DFT results

| Crystal | Symmetry | Functional | G [GPa] | Elastic modulus [GPa] |
|---|---|---|---|---|
| ScBr2 | P63/mmc | r2SCAN+D4 | 14 | 36 |
| Li8Ge2TeSe7 | Pmn21 | r2SCAN+rVV10 | 13 | 33 |